Calculated properties

the transition state of the gas-phase protolysis MoO2BrI + HI → MoO2I2 + HBr, singlet path by ωB97X-D3(BJ) -> bond-breaking Mo···Br distance 2.63 Å, order of the breaking molybdenum-bromine bond from Mayer analysis 0.67, bond-breaking H···I distance 1.78 Å, order of the breaking hydrogen-iodine bond from Mayer analysis 0.60, length of the forming Mo–I bond 2.84 Å, Mayer bond order of the incipient Mo···I bond 0.65
entrance-channel complex of the protolysis MoBr$_4$(g) + (CH$_3$)$_3$CNH$_2$(g) → Mo((CH$_3$)$_3$CNH)Br$_3$(g) + HBr(g), triplet by ωB97X-D3(BJ) -> molybdenum–bromine distance for the bond that the reaction cleaves 2.40 Å, Mayer bond order for the molybdenum–bromine bond that undergoes cleavage in the reaction 1.09, hydrogen–nitrogen distance for the bond that the reaction cleaves 1.02 Å, Mayer bond order for the hydrogen–nitrogen bond that undergoes cleavage in the reaction 0.95, Mo–N distance (bond formed in the reaction) 2.31 Å, Mo-N Mayer bond order (bond formed by the reaction) 0.40